DFT results

According to BEEF-vdW, a neutral aluminum-on-ruthenium antisite defect in Al₄CoPtRu₂ in Cmmm (32-atom cell, from the pure elements) (remark: doubtful: it includes the strain energy of another functional's geometry) has an E_f of 1.4 eV.